{"compound": "full-Heusler Co2FeAl", "method": "vdW-DF-cx", "remark": "doubtful", "density of states within about 0.2 eV of the Fermi level [states/eV per atom]": 0.277, "spin polarisation near the Fermi level [%]": 60.44}
{"compound": "Al1 Sb1 Ta6", "space_group": "Pm-3", "method": "PET-OMAD-S (machine-learned potential)", "energy of formation [eV/atom]": -0.15}
{"compound": "Li2 Nb1 O6 Ta1", "space_group": "R-3", "system": "biaxially strained by +2.4% in the (0001) plane", "method": "DFT (PBEsol)", "strain normal to the (0001) plane [%]": -1.675}
{"compound": "Ga1 In1 Sb2", "space_group": "P3m1", "method": "PET-OMAD-S (machine-learned potential)", "volume [Å³/atom]": 31.6}
{"compound": "MnZn4", "space_group": "Im-3m", "method": "DFT (r2SCAN)", "remark": "not the ground state", "volume [Å³/atom]": 18.9}
{"compound": "B11 TiCu", "system": "at p = 3 GPa", "method": "DFT (PBEsol)", "change in volume [%]": -1.955}
{"compound": "SrCu3AuSb2", "space_group": "R3m", "method": "MACE-MPA-0 (machine-learned potential)", "lowest optical phonon at the zone centre (negative if imaginary) [cm⁻¹]": 31.09}
{"compound": "Li1 Na1 Nb2 O6", "space_group": "R3", "system": "under uniaxial strain of +3% in the [0001] direction", "method": "DFT (PBE)", "volume [Å³/atom]": 12.0}
{"compound": "NaCl-type lanthanum antimonide", "system": "biaxially strained by +0.5% in the (001) plane", "method": "revPBE+D3(BJ)-ATM", "lowest optical phonon at the zone centre (negative if imaginary) [cm⁻¹]": 124.7}
{"compound": "C1 N2 Ti3", "space_group": "Immm", "method": "DFT (PBE)", "density [g/cm³]": 5.197, "mean distance to the nearest neighbour [Å]": 2.129, "lattice constant a [Å]": 3.023, "lattice constant b [Å]": 4.269, "lattice constant c [Å]": 9.092, "mean distance from the Ti site to its 6 nearest neighbours [Å]": 2.138}
{"compound": "Ge2Bi2Se2Te3", "space_group": "Cm", "method": "PET-MAD-S 1.6 (machine-learned potential)", "lowest optical phonon at the zone centre (negative if imaginary) [cm⁻¹]": -106.6}
{"compound": "vanadium disulfide", "space_group": "Pnnm", "method": "AM05", "remark": "doubtful: it includes the strain energy of another functional's geometry", "energy relative to the P42/mnm structure [meV/atom]": -44.52}